DFT results

crystal & case & method & remark & result \\
\hline
In-Ga-Zn oxide (amorphous, 2:2:1 metal atomic ratio) & In atom (bonded to 6 O at 2.07 to 2.57 Å), melt-quench model no. 1, without defects & HSE06 on r²SCAN geometries & such values missed their lab check, which had only other elements; a learned potential made the glass & ¹¹⁵In quadrupolar coupling constant C_Q 219 MHz \\
amorphous phase of InGaZnO4 (270 K/ps quench) & In atom (bonded to 5 O; 3.94 Å from the defect) at an O vacancy holding two H (charge 0; as two H on metals; the missing O was bonded to 2 In and 2 Zn; nearest metals Zn at 1.8 Å, Zn at 2.0 Å, In at 2.2 Å, Ga at 3.4 Å and Ga at 3.5 Å) & LAK on r²SCAN geometries & such values missed their lab check, which had only other elements; a learned potential made the glass; includes a lasting rearrangement of the glass & ¹¹⁵In quadrupolar coupling constant C_Q 333 MHz \\
amorphous In-Zn-O with In:Zn = 1:2 & In atom (bonded to 6 O; 3.63 Å from the defect) at interstitial H (charge -1; as a hydroxyl; nearest metals Zn at 2.4 Å, Zn at 2.5 Å, In at 2.6 Å, In at 2.6 Å and In at 2.8 Å) & DFT (r2SCAN) & such values missed their lab check, which had only other elements; a learned potential made the glass; it may ionize in a larger cell; metals trap two of the electrons, and in HSE06 such forms are almost never as stable as charge +1; includes a lasting rearrangement of the glass & ¹¹⁵In quadrupolar coupling constant C_Q -144 MHz; quadrupolar asymmetry parameter ηQ 0.30 \\
amorphous In-Ga-O with In:Ga = 2:1 & In atom (bonded to 5 O and 1 H; to 6 O without the defect; 2.18 Å from the defect) at an O vacancy holding two H (charge +2; as one H on metal and a hydroxyl; the missing O was bonded to 4 In; nearest metals In at 2.1 Å, In at 2.2 Å, In at 2.3 Å, In at 2.6 Å and In at 3.6 Å) & DFT (r2SCAN) & such values missed their lab check, which had only other elements; a learned potential made the glass; the sign means little, as η is near 1 & ¹¹⁵In quadrupolar coupling constant C_Q 218 MHz; quadrupolar asymmetry parameter ηQ 0.90 \\
In-Ga-Zn oxide (amorphous, 5:1:6 metal atomic ratio) & In atom (bonded to 5 O; 3.69 Å from the defect) at an O vacancy (charge +2; the missing O was bonded to 1 In, 1 Ga and 2 Zn; nearest metals Zn at 2.0 Å, Ga at 2.1 Å, In at 2.3 Å, Zn at 2.8 Å and Zn at 3.0 Å) & HSE06 on r²SCAN geometries & such values missed their lab check, which had only other elements; a learned potential made the glass & ¹¹⁵In quadrupolar coupling constant C_Q 386 MHz \\
amorphous In2O3 & In atom (bonded to 5 O at 2.10 to 2.18 Å), melt-quench model no. 4, without defects & HSE06 on r²SCAN geometries & such values missed their lab check, which had only other elements; a learned potential made the glass; the sign means little, as η is near 1 & ¹¹⁵In quadrupolar coupling constant C_Q 178 MHz \\
In-Ga-Zn oxide (amorphous, 4:2:3 metal atomic ratio) & In atom (bonded to 6 O; 3.96 Å from the defect) at an O vacancy holding one H (charge -1; as H on metal; the missing O was bonded to 3 In and 1 Zn; nearest metals In at 1.9 Å, In at 2.2 Å, In at 2.2 Å, In at 2.4 Å and Zn at 2.9 Å) & DFT (r2SCAN) & such values missed their lab check, which had only other elements; a learned potential made the glass; it may ionize in a larger cell; metals trap two of the electrons, and in HSE06 such forms are almost never as stable as charge +1 & ¹¹⁵In quadrupolar coupling constant C_Q 222 MHz; quadrupolar asymmetry parameter ηQ 0.76 \\
In-Ga-Zn oxide (amorphous, 10:1:1 metal atomic ratio) & In atom (neighbours O at 2.08, 2.14, 2.16, 2.24, 2.26 and 2.29 Å; nearest metal Ga at 2.99 Å; 2.6 Å from the defect) at interstitial H (charge +1; as a hydroxyl; nearest metals In at 2.6 Å, In at 2.7 Å, In at 2.7 Å, Ga at 2.9 Å and In at 3.0 Å) & HSE06 on r²SCAN geometries & such values missed their lab check, which had only other elements; a learned potential made the glass & ¹¹⁵In quadrupolar coupling constant C_Q -273 MHz; quadrupolar asymmetry parameter ηQ 0.52 \\
In-Ga-Zn oxide (amorphous, 1:3:2 metal atomic ratio) & In atom (bonded to 5 O; to 6 O without the defect; 2.59 Å from the defect) at an O vacancy (charge 0; the missing O was bonded to 3 In and 1 Ga; nearest metals Ga at 1.7 Å, In at 2.2 Å, In at 2.5 Å, In at 2.6 Å and Zn at 3.1 Å) & LAK on r²SCAN geometries & such values missed their lab check, which had only other elements; a learned potential made the glass; the sign means little, as η is near 1 & ¹¹⁵In quadrupolar coupling constant C_Q -71 MHz \\
amorphous In-Ga-Zn oxide (In:Ga:Zn = 3:2:1) & In atom (bonded to 6 O; 3.49 Å from the defect) at interstitial H (charge -1; as H on metal; nearest metals In at 1.9 Å, In at 2.0 Å, Ga at 2.8 Å, Ga at 3.0 Å and In at 3.5 Å) & DFT (r2SCAN) & such values missed their lab check, which had only other elements; a learned potential made the glass; the structure isn't a minimum in HSE06; usually not the lowest form at this charge & ¹¹⁵In quadrupolar coupling constant C_Q 136 MHz; quadrupolar asymmetry parameter ηQ 0.49 \\
amorphous In-Ga-O with In:Ga = 3:1 & In atom (bonded to 5 O at 2.06 to 2.24 Å), melt-quench model no. 2, without defects & DFT (r2SCAN) & such values missed their lab check, which had only other elements; a learned potential made the glass & ¹¹⁵In quadrupolar coupling constant C_Q -145 MHz; quadrupolar asymmetry parameter ηQ 0.64 \\
In-Ga-Zn oxide (amorphous, 2:1:2 metal atomic ratio) & In atom (neighbours O at 2.03, 2.04, 2.10, 2.22 and 2.53 Å; nearest metal Zn at 3.04 Å; 2.27 Å from the defect) at an O vacancy (charge +2; the missing O was bonded to 2 In and 2 Zn; nearest metals Zn at 1.8 Å, In at 2.3 Å, Zn at 2.9 Å, In at 2.9 Å and Zn at 3.2 Å) & HSE06 on r²SCAN geometries & such values missed their lab check, which had only other elements; a learned potential made the glass & ¹¹⁵In quadrupolar coupling constant C_Q -404 MHz; quadrupolar asymmetry parameter ηQ 0.53 \\
In-Ga-Zn oxide (amorphous, 4:1:1 metal atomic ratio) & In atom (neighbours O at 2.14, 2.18, 2.18, 2.24 and 2.36 Å; H at 1.89 Å; nearest metal Zn at 3.14 Å; 1.89 Å from the defect) at interstitial H (charge -1; as H on metal; nearest metals In at 1.9 Å, Zn at 2.0 Å, In at 2.0 Å, Ga at 3.2 Å and In at 3.5 Å) & HSE06 on r²SCAN geometries & such values missed their lab check, which had only other elements; a learned potential made the glass; usually not the lowest form at this charge & ¹¹⁵In quadrupolar coupling constant C_Q -194 MHz; quadrupolar asymmetry parameter ηQ 0.83 \\
In-Ga-Zn oxide (amorphous, 2:1:1 metal atomic ratio) & In atom (neighbours O at 2.08, 2.15, 2.20, 2.24 and 2.26 Å; H at 1.84 Å; nearest metal Zn at 2.94 Å; 1.84 Å from the defect) at interstitial H (charge -1; as H on metal; nearest metals In at 1.8 Å, Zn at 1.9 Å, Zn at 1.9 Å, Zn at 2.3 Å and Ga at 3.2 Å) & HSE06 on r²SCAN geometries & such values missed their lab check, which had only other elements; a learned potential made the glass; usually not the lowest form at this charge & ¹¹⁵In quadrupolar coupling constant C_Q 225 MHz; quadrupolar asymmetry parameter ηQ 0.28 \\
amorphous In-Zn-O with In:Zn = 1:3 & In atom (bonded to 5 O at 2.06 to 2.16 Å), melt-quench model no. 4, without defects & HSE06 on r²SCAN geometries & such values missed their lab check, which had only other elements; a learned potential made the glass & ¹¹⁵In quadrupolar coupling constant C_Q 266 MHz \\
In-Ga-Zn oxide (amorphous, 1:2:1 metal atomic ratio) & In atom (bonded to 5 O at 2.07 to 2.19 Å), melt-quench model no. 2, without defects & HSE06 on r²SCAN geometries & such values missed their lab check, which had only other elements; a learned potential made the glass & ¹¹⁵In quadrupolar coupling constant C_Q -231 MHz \\